Al4CO4 (space group Cmc21), -0.5% uniaxial strain along [100] | PBEsol | strong-absorption edge at α = 10 × 10⁴ cm⁻¹ 5.066 eV | reflectance (589 nm) 9.895 % | index of refraction at 589 nm 1.918 | optical constant k at λ = 589 nm 0.000 | index of refraction at 193 nm 2.367 | optical constant k at λ = 193 nm 0.800 [lab value: unstrained Al4CO4 (orthorhombic): refractive index = 2.01 (at 589 nm, greatest principal value)]
Pt8MoV (space group P4/m) | HSE06 | cell volume per atom 15 Å³/atom